DFT results

formula & symmetry & theory & remark & formation energy referenced to the Pm phases of In5GaAs3Sb3 and In5GaP3Sb3 [meV atom⁻¹] \\
\hline
In5GaAs2PSb3 & No. 6 & HSE & doubtful: it includes the strain energy of another functional's geometry & -1.018 \\